DFT results

We ran r2SCAN on Nb2N3 [Pnma, #62] and found that its (ρλ)_max (worst transport axis) is 61.9 ×10⁻¹⁶ Ω m². We ran r2SCAN on Cu4Au [Immm, #71] and found that its (ρλ)_max (worst transport axis) is 9.48 ×10⁻¹⁶ Ω m². We ran r2SCAN on Eu2YbTaO6 [C2/m, #12] and found that its (ρλ)_max (worst transport axis) is 153 ×10⁻¹⁶ Ω m² and its degree of transport spin polarisation is 100 %. When CaPt4Ga2 [P42/mnm, #136] is calculated with r2SCAN, the (ρλ)_max (worst transport axis) is 22.9 ×10⁻¹⁶ Ω m². We ran r2SCAN on YZn11Ge [C2/m, #12] and found that its (ρλ)_max (worst transport axis) is 18.1 ×10⁻¹⁶ Ω m². When Y2NiIrZn [Imm2, #44] is calculated with r2SCAN, the (ρλ)_max (worst transport axis) is 30.8 ×10⁻¹⁶ Ω m². When NbCuIn2 [P4/mmm, #123] is calculated with r2SCAN, the (ρλ)_max (worst transport axis) is 21.2 ×10⁻¹⁶ Ω m². We ran r2SCAN on MgNi3Si6 [R-3m] and found that its (ρλ)_max (worst transport axis) is 20.2 ×10⁻¹⁶ Ω m². We ran r2SCAN on TiPd6Ag [P4/mmm, #123] and found that its (ρλ)_max (worst transport axis) is 13.2 ×10⁻¹⁶ Ω m². We ran r2SCAN on TaRhPt2 [P4/mmm] and found that its (ρλ)_max (worst transport axis) is 42.7 ×10⁻¹⁶ Ω m². When Pd12InSb3 [P4/mmm, #123] is calculated with r2SCAN, the (ρλ)_max (worst transport axis) is 28.6 ×10⁻¹⁶ Ω m². When SrLa4P5 [Immm, #71] is calculated with r2SCAN+rVV10, the (ρλ)_max (worst transport axis) is 42.1 ×10⁻¹⁶ Ω m². When RhPd5 [Cmmm] is calculated with r2SCAN, the (ρλ)_max (worst transport axis) is 9.38 ×10⁻¹⁶ Ω m² and the degree of transport spin polarisation is 20 %. We ran r2SCAN on GaNb2S4 [Imm2, #44] and found that its (ρλ)_max (worst transport axis) is 87.3 ×10⁻¹⁶ Ω m². We ran r2SCAN on Sc6PtSn2 [P-62m, #189] and found that its (ρλ)_max (worst transport axis) is 61.5 ×10⁻¹⁶ Ω m² and its degree of transport spin polarisation is 15 %. We ran r2SCAN on Mg2MoRu [P4mm] and found that its (ρλ)_max (worst transport axis) is 91.3 ×10⁻¹⁶ Ω m². We ran r2SCAN on Zr3Co8Cu [R3m, #160] and found that its (ρλ)_max (worst transport axis) is 18.1 ×10⁻¹⁶ Ω m² and its degree of transport spin polarisation is 50 %. We ran r2SCAN on La2TiPd3As4 [P-4m2, #115] and found that its (ρλ)_max (worst transport axis) is 135 ×10⁻¹⁶ Ω m² and its degree of transport spin polarisation is -18 %. When LaY3B24 [P4/mmm, #123] is calculated with r2SCAN, the (ρλ)_max (worst transport axis) is 19.1 ×10⁻¹⁶ Ω m². When CaTiSe3 [P63/mmc, #194] is calculated with r2SCAN+rVV10, the (ρλ)_max (worst transport axis) is 66.2 ×10⁻¹⁶ Ω m². We ran r2SCAN on V2CoPd6 [Fmmm, #69] and found that its (ρλ)_max (worst transport axis) is 15.3 ×10⁻¹⁶ Ω m² and its degree of transport spin polarisation is -10 %. We ran r2SCAN on TiAgZn4 [P6/mmm, #191] and found that its (ρλ)_max (worst transport axis) is 13.8 ×10⁻¹⁶ Ω m² and its degree of transport spin polarisation is -12 %. When RuIr6Zn [P4/mmm, #123] is calculated with r2SCAN, the (ρλ)_max (worst transport axis) is 14.0 ×10⁻¹⁶ Ω m². When SrZnSi2 [Cmcm, #63] is calculated with r2SCAN, the (ρλ)_max (worst transport axis) is 64.7 ×10⁻¹⁶ Ω m².